[OFR2] GaMn₂Nb (Fm3̄m): total magnetic moment per atom = 0.5 μB per atom
[r2SCAN] Sr3Ni2GeSi3O15 (Cc): total magnetic moment per atom = 0.1 μB per atom
[r2SCAN] Zn6SnO8 (Fm-3m): total magnetic moment per atom = 0.0 μB per atom
[r2SCAN] Sr5Ca3Nb8Si4O28 (P1): total magnetic moment per atom = 0.0 μB per atom
[r2SCAN] Ni5Al4Ge2 (P-3m1): total magnetic moment per atom = 0.0 μB per atom
[r2SCAN] Co₃Ir (R3̄m): total magnetic moment per atom = 0.0 μB per atom
[r2SCAN+rVV10] Cl₂In₂O₅Sr₃ (Cmc2₁): total magnetic moment per atom = 0.0 μB per atom
[r2SCAN+rVV10] Sb₃Te₆Y (P2₁/m): total magnetic moment per atom = 0.0 μB per atom
[r2SCAN+rVV10] As₁₂Sn₁₀Sr₇ (P1̄): total magnetic moment per atom = 0.0 μB per atom
[HSE06] NaScSe₂ (R3̄m): total magnetic moment per atom = 0.0 μB per atom
[HSE06] LiNa₁₁Nb₄O₁₇ (Cm): total magnetic moment per atom = 0.0 μB per atom
[r2SCAN] 6H-AlN (P63mc): total magnetic moment per atom = 0.0 μB per atom